radium sulfide (RaS) (Fm-3m) by r2SCAN+rVV10 → electron effective mass 0.46 mₑ
Rb2LiDyBr6 (Fm-3m) by DFT-HSE06 (remark: 4f levels left out) → calculated smallest direct band-gap energy Eg,dir 5.37 eV